First-principles data

LAK ΔSCF on r²SCAN geometries gives a Zn atom (neighbours O at 1.91, 1.93, 1.96 and 2.15 Å; nearest metal Zn at 3.05 Å) in amorphous InZnO_x (In/Zn = 5/1) (sample 6, generated by quenching, no defect introduced) (remark: not checked against measurements; a learned potential made the glass) a Zn 2p binding energy relative to the average for zinc in the defect-free film of -0.19 eV.
r²SCAN ΔSCF gives a Zn atom (neighbours O at 1.93, 2.00 and 2.11 Å; H at 1.59 Å; nearest metal Zn at 2.68 Å; 1.59 Å from the defect) at interstitial H (charge -1; as H on metal; nearest metals Zn at 1.6 Å, Zn at 1.9 Å, In at 2.2 Å, Zn at 3.0 Å and In at 3.4 Å) in amorphous InZnO_x (In/Zn = 1/2) (remark: not checked against measurements; a learned potential made the glass; usually not the lowest form at this charge; without the cell's charged background, about 0.2 eV higher per unit of positive charge) a Zn 2p binding energy relative to the average for zinc in the defect-free film of 0.45 eV.
r²SCAN ΔSCF gives a Zn atom (with a share of the trapped electrons; neighbours O at 1.98, 2.12 and 2.34 Å; nearest metal Zn at 2.40 Å; 3.78 Å from the defect) at interstitial H (charge -1; as a hydroxyl; nearest metals Ga at 2.4 Å, Ga at 2.5 Å, Zn at 2.8 Å, Ga at 2.8 Å and Zn at 3.3 Å) in amorphous GaZnO_x (Ga/Zn = 1/2) (remark: not checked against measurements; a learned potential made the glass; it may ionize in a larger cell; metals trap two of the electrons, and in HSE06 such forms are almost never as stable as charge +1; includes a lasting rearrangement of the glass; without the cell's charged background, about 0.2 eV higher per unit of positive charge) a Zn 2p binding energy relative to the average for zinc in the defect-free film of -0.32 eV.
HSE06 ΔSCF on r²SCAN geometries gives a Zn atom (with a share of the trapped electrons; neighbours O at 1.97, 2.00 and 2.05 Å; nearest metal In at 2.55 Å; 1.98 Å from the defect) at an O vacancy with one H 4.0 Å away (charge -1; as H on metal; the missing O was bonded to 4 Zn; the metals nearest to the vacant site are In at 1.9 Å, Zn at 2.0 Å, Zn at 2.0 Å, Zn at 2.0 Å and In at 3.2 Å) in amorphous In-Zn oxide (In:Zn = 1:5) (remark: not checked against measurements; a learned potential made the glass; it may ionize in a larger cell; metals trap two of the electrons, and in HSE06 such forms are almost never as stable as charge +1; without the cell's charged background, about 0.2 eV higher per unit of positive charge) a Zn 2p binding energy relative to the average for zinc in the defect-free film of -0.21 eV.